When Ca$_2$PdAuAl$_2$Ge$_2$ (Pm, No. 6) is calculated with r²SCAN-L (remark: doubtful: it includes the strain energy of another functional's geometry), the enthalpy of mixing ΔH$_{mix}$ from the R3m end members CaPdAlGe and CaAuAlGe is -6.561 meV per atom.